{"formula": "baddeleyite (zirconium(IV) oxide)", "xc": "DFT-PBE", "average of the 7 shortest interatomic distances from the Zr site [Å]": 2.174}